Simulation summary

* Ca<sub>5</sub>Si<sub>2</sub>N<sub>6</sub> (space group C2/m): DFT-r2SCAN high-frequency dielectric constant ε<sub>∞</sub> (r2SCAN) 4.73
* B20 RuGe (space group P2<sub>1</sub>3): DFT-r2SCAN high-frequency dielectric constant ε<sub>∞</sub> (r2SCAN) 42.18
* cubic Sc2O3 (space group Ia-3): DFT-r2SCAN high-frequency dielectric constant ε<sub>∞</sub> (r2SCAN) 4.26 [experiment: electronic permittivity 3.96 (square of refractive index)]
* chalcopyrite AgInTe<sub>2</sub>: DFT-r2SCAN high-frequency dielectric constant ε<sub>∞</sub> (r2SCAN) 9.75 [experiment: electronic permittivity 11.9 (298 K)]
* Ba<sub>3</sub>Tm<sub>4</sub>O<sub>9</sub> (space group R3): DFT-r2SCAN high-frequency dielectric constant ε<sub>∞</sub> (r2SCAN) 3.91
* MgCdTeS (space group R3m): DFT-r2SCAN high-frequency dielectric constant ε<sub>∞</sub> (r2SCAN) 5.54
* AgGaTeSe (space group I212121): DFT-r2SCAN high-frequency dielectric constant ε<sub>∞</sub> (r2SCAN) 8.82
* CdAlSbTe (space group R3m): DFT-r2SCAN high-frequency dielectric constant ε<sub>∞</sub> (r2SCAN) 8.96
* Bi<sub>3</sub>AsTe<sub>6</sub> (space group R3m): DFT-r2SCAN high-frequency dielectric constant ε<sub>∞</sub> (r2SCAN) 24.26
* Cu<sub>3</sub>Ta<sub>7</sub>O<sub>19</sub> (space group P6<sub>3</sub>/m): DFT-r2SCAN high-frequency dielectric constant ε<sub>∞</sub> (r2SCAN) 6.06
* antifluorite Mg<sub>2</sub>Ge: DFT-r2SCAN high-frequency dielectric constant ε<sub>∞</sub> (r2SCAN) 12.95 [experiment: electronic permittivity 13.9]
* LaRhF<sub>6</sub> (space group R-3): DFT-r2SCAN high-frequency dielectric constant ε<sub>∞</sub> (r2SCAN) 2.66
* cubic perovskite BaZrO<sub>3</sub>: DFT-r2SCAN high-frequency dielectric constant ε<sub>∞</sub> (r2SCAN) 4.48 [experiment: electronic permittivity 4]
* MgCd<sub>2</sub>O<sub>3</sub> (space group Cmc2<sub>1</sub>): DFT-r2SCAN high-frequency dielectric constant ε<sub>∞</sub> (r2SCAN) 4.28
* Pr<sub>2</sub>(CN<sub>2</sub>)<sub>3</sub> (space group C2/m): DFT-r2SCAN high-frequency dielectric constant ε<sub>∞</sub> (r2SCAN) 4.25
* BiScSe<sub>3</sub> (space group P2<sub>1</sub>/m): DFT-r2SCAN high-frequency dielectric constant ε<sub>∞</sub> (r2SCAN) 10.15
* TiV<sub>2</sub>O<sub>7</sub> (space group Pa-3): DFT-r2SCAN high-frequency dielectric constant ε<sub>∞</sub> (r2SCAN) 4.86
* ScAlO<sub>3</sub> (space group R-3): DFT-r2SCAN high-frequency dielectric constant ε<sub>∞</sub> (r2SCAN) 3.84
* SrTiN<sub>2</sub> (space group P4/nmm): DFT-r2SCAN high-frequency dielectric constant ε<sub>∞</sub> (r2SCAN) 7.26
* Y<sub>4</sub>Ti<sub>3</sub>SnO<sub>14</sub> (space group R-3m): DFT-r2SCAN high-frequency dielectric constant ε<sub>∞</sub> (r2SCAN) 4.96
* Ce<sub>2</sub>ThO<sub>6</sub> (space group Immm): DFT-r2SCAN high-frequency dielectric constant ε<sub>∞</sub> (r2SCAN) 6.16
* B<sub>2</sub>CS (space group I-42d): DFT-r2SCAN high-frequency dielectric constant ε<sub>∞</sub> (r2SCAN) 7.43
* Hg<sub>3</sub>Te<sub>2</sub>Br<sub>2</sub> (space group I2<sub>1</sub>3): DFT-r2SCAN high-frequency dielectric constant ε<sub>∞</sub> (r2SCAN) 6.80
* Zn<sub>3</sub>In<sub>2</sub>Te<sub>6</sub> (space group R3): DFT-r2SCAN high-frequency dielectric constant ε<sub>∞</sub> (r2SCAN) 8.26
* stannite-type Ag<sub>2</sub>ZnSnS<sub>4</sub>: DFT-r2SCAN high-frequency dielectric constant ε<sub>∞</sub> (r2SCAN) 6.90
* SrCa2O3 (space group P-3m1): DFT-r2SCAN high-frequency dielectric constant ε<sub>∞</sub> (r2SCAN) 3.54
* Rb<sub>2</sub>Zn<sub>2</sub>O<sub>3</sub> (space group P2<sub>1</sub>/c): DFT-r2SCAN high-frequency dielectric constant ε<sub>∞</sub> (r2SCAN) 3.76
* CaTi2SnO6 (space group Pmn21): DFT-r2SCAN high-frequency dielectric constant ε<sub>∞</sub> (r2SCAN) 6.55
* ilmenite KSbO<sub>3</sub>: DFT-r2SCAN high-frequency dielectric constant ε<sub>∞</sub> (r2SCAN) 3.02
* ZrSn2O6 (space group P-31m): DFT-r2SCAN high-frequency dielectric constant ε<sub>∞</sub> (r2SCAN) 4.33
* β-ZnMoO<sub>4</sub>: DFT-r2SCAN high-frequency dielectric constant ε<sub>∞</sub> (r2SCAN) 5.46
* Mg<sub>3</sub>ReH<sub>7</sub> (space group P6<sub>3</sub>/mmc): DFT-r2SCAN high-frequency dielectric constant ε<sub>∞</sub> (r2SCAN) 4.54